Calculated properties

1. gas-phase dissociative electron attachment e⁻ + ZnMe(dmp) → Zn(dmp)⁻ (rearranged) + CH3, dmp: 3-dimethylaminopropyl: PBE0-D3(BJ)//ωB97X-D3(BJ) (remark: not checked against measurements) thermodynamic threshold energy at 0 K 2.60 eV
2. GaAs (gallium arsenide), Li interstitial defect, q = +1: r2SCAN (remark: such values missed their lab check, which had only other elements; one k-point can split like atoms by about 0.3 eV) ΔE$_B$(Ga 2p) relative to the perfect crystal (initial state, mean of 6 atoms 2.9 Å from the defect centre) 0.35 eV
3. clean TiN(100) surface, Cl atom (in Cl3Hf; bonded to Hf, and to Ti of the surface; one of 3 alike) of the adsorbed product of the step HfCl4 → HfCl3* + Cl*, adsorbed at a surface density of 0.86 × 10¹⁴ per cm²: PBEsol ΔSCF on r2SCAN+rVV10 geometries (remark: its lab check passed, but had no case like this; the program warned about the relaxation's electronic state; the product may have lower forms) Cl 2p3/2 binding energy (referenced to the Fermi level, calibrated to one measured line) 199.83 eV
4. Si$_2$H$_6$ on β-Si$_3$N$_4$(0001) with surface coverages of 6.0 NH$_2$/nm² and 6.0 NH/nm², adsorbed as the whole molecule, 0.67 per square nanometre: rev-vdW-DF2//r2SCAN+rVV10 (remark: not checked against measurements) adsorption energy, negative when adsorption is favourable -0.26 eV
5. bixbyite In2O3 (Ia-3), Cr on In's site, charge +1, spin 1, on the In site with 6 O at a mean 2.19 Å, about C2 symmetry: DD-PBE0 on HSE06 geometries total spin population on the Cr atoms 2.06 electrons, total spin population on the In atoms 0.03 electrons, total spin population on the O atoms -0.09 electrons
6. the aqueous cleavage of the Si-O bond of Si(OH)2F-OSi(OH)3 (a cluster model of SiO2) by HF with acetic acid, 3 further explicit waters, etchant at 1 mol/L, its parts already together, associative path: ωB97M-V/SMD//B3LYP-D4 (remark: this method missed its lab check) Gibbs free energy of association of the separated reactants into the reactant complex at 25 °C 12.0 kJ mol⁻¹, Gibbs free energy change at 25 °C from the separated reactants to transition state 1 (Si-F bond-forming step) 28.1 kJ mol⁻¹, Gibbs free energy of the first intermediate (adduct) relative to the separated reactants at 25 °C 13.0 kJ mol⁻¹, TS2 free energy vs. free reactants (2 H transfers, 25 °C) 34.0 kJ mol⁻¹, Gibbs free energy of the second intermediate (adduct) relative to the separated reactants at 25 °C 29.1 kJ mol⁻¹, ΔG‡ for Si-O bond cleavage via TS3 measured from the separated reactants at 25 °C 32.6 kJ mol⁻¹
7. reaction Ir(CH3NC(CH2)NCH3)(CO)2* → Ir(CO)2* + CH3NC(CH2)NCH3* on Si-terminated IrSi(011) (axes b < a < c): harmonic transition-state theory on optB88-vdW//rev-vdW-DF2 (remark: the same calculation in rev-vdW-DF2 missed its lab check on barriers) log10 k$_{fwd}$ (s⁻¹) at 200 °C 8.0, log10 k$_{fwd}$ (s⁻¹) at 300 °C 8.9, log10 k$_{fwd}$ (s⁻¹) at 400 °C 9.5, log10 of the reverse reaction rate per site in s⁻¹ at unit coverages and 300 °C 4.6
8. Be-doped rock-salt MgO (2 Be replacing Mg in 16 formula units), one quasi-random cell, (001) film at 0% biaxial strain, space group Cm: r2SCAN+rVV10 (remark: not checked against measurements) Mg effective coordination number 5.9, maximum atomic displacement of Mg relative to its ideal position 0.12 angstrom, maximum atomic displacement of O relative to its ideal position 0.20 angstrom